molybdenum [Im3̄m, #229], gold as a solute on the (110) face, Au line density of one atom per 8.1 Å of ledge, unreconstructed vicinal (5 4 1̄) face with ledges along [11̄1] and terraces 11.5 Å across by GGA-PBEsol (remark: the same calculation in r2SCAN+rVV10 missed its lab check) => step binding energy (most stable step site vs. most stable terrace site, positive if the step is favored) 0.28 eV, change in step energy per unit length on moving Au from the terrace to the step -34 meV/Å, log₁₀ of the step/terrace Boltzmann population ratio per site at 25 °C (lowest-energy site of each, dilute limit) 4.7, log₁₀ of the step/terrace Boltzmann population ratio per site at 200 °C (lowest-energy site of each, dilute limit) 3.0, log₁₀ of the step/terrace Boltzmann population ratio per site at 400 °C (lowest-energy site of each, dilute limit) 2.1
Ru [P63/mmc], solute Mn on the (0001) surface, unreconstructed, with the A step (close-packed, with a square microfacet), on the vicinal (01-19) surface with terraces 10.5 Å wide on average, between A and B steps in turn, one Mn per 8.1 Å of step by RPBE on rescaled PBEsol geometries (remark: the same calculation in r2SCAN+rVV10 missed its lab check; a single point with large forces left, so relaxing it would change the energy) => step binding energy (most stable step site vs. most stable terrace site, positive if the step is favored) 0.21 eV, change in step energy per unit length on moving Mn from the terrace to the step -26 meV/Å, log₁₀ of the step/terrace Boltzmann population ratio per site at 25 °C (lowest-energy site of each, dilute limit) 3.6, log₁₀ of the step/terrace Boltzmann population ratio per site at 200 °C (lowest-energy site of each, dilute limit) 2.2, log₁₀ of the step/terrace Boltzmann population ratio per site at 400 °C (lowest-energy site of each, dilute limit) 1.6
aluminium [Fm3̄m, #225], indium as a solute on the (111) face, indium coverage of one atom per 8.5 Å of step, on unreconstructed vicinal (332) with terraces of width 13.1 Å and close-packed B steps exposing triangular microfacets by r2SCAN+rVV10 on rescaled PBEsol geometries (remark: this method missed its lab check) => step binding energy (most stable step site vs. most stable terrace site, positive if the step is favored) 0.33 eV, change in step energy per unit length on moving In from the terrace to the step -39 meV/Å, log₁₀ of the step/terrace Boltzmann population ratio per site at 25 °C (lowest-energy site of each, dilute limit) 5.6, log₁₀ of the step/terrace Boltzmann population ratio per site at 200 °C (lowest-energy site of each, dilute limit) 3.5, log₁₀ of the step/terrace Boltzmann population ratio per site at 400 °C (lowest-energy site of each, dilute limit) 2.5
copper [Fm3̄m, #225], atomic Si adsorbate on the (111)-oriented surface, non-reconstructed (557) vicinal, terraces 12.4 Å across bounded by close-packed type-A steps (square-faceted risers), Si line density 1 per 7.6 Å of step by RPBE on rescaled PBEsol geometries (remark: the same calculation in r2SCAN+rVV10 missed its lab check) => step binding energy (most stable step site vs. most stable terrace site, positive if the step is favored) 0.89 eV, change in step energy per unit length on moving Si from the terrace to the step -114 meV/Å, log₁₀ of the step/terrace Boltzmann population ratio per site at 25 °C (lowest-energy site of each, dilute limit) 15.1, log₁₀ of the step/terrace Boltzmann population ratio per site at 200 °C (lowest-energy site of each, dilute limit) 9.5, log₁₀ of the step/terrace Boltzmann population ratio per site at 400 °C (lowest-energy site of each, dilute limit) 6.7
cobalt metal [Fm3̄m, #225], atomic H adsorbate on the (111)-oriented surface, hydrogen coverage of one atom per 7.3 Å of step, on unreconstructed vicinal (332) with terraces of width 11.3 Å and close-packed B steps exposing triangular microfacets by RPBE on rescaled PBEsol geometries (remark: the same calculation in r2SCAN+rVV10 missed its lab check; the binding is too near zero to tell its sign) => step binding energy (most stable step site vs. most stable terrace site, positive if the step is favored) 0.04 eV, change in step energy per unit length on moving H from the terrace to the step -6 meV/Å, log₁₀ of the step/terrace Boltzmann population ratio per site at 25 °C (lowest-energy site of each, dilute limit) 0.7, log₁₀ of the step/terrace Boltzmann population ratio per site at 200 °C (lowest-energy site of each, dilute limit) 0.4, log₁₀ of the step/terrace Boltzmann population ratio per site at 400 °C (lowest-energy site of each, dilute limit) 0.3